Calculated properties

Task: estimate the PET-OMATPES (a learned potential that was trained on r²SCAN), at its own relaxed structure and not DFT's result for cubic calcium zirconium trioxide [Pm-3m, No. 221].
Answer: E_f -3.40 eV/atom
In experiments on CaZrO3 (Pnma), the formation enthalpy is -1765.2 kJ/mol (298 K).

Task: estimate the optB88-vdW result for tetragonal copper iron diselenide [P-42m, No. 111].
Answer: local spin moment on Fe 2.71 μB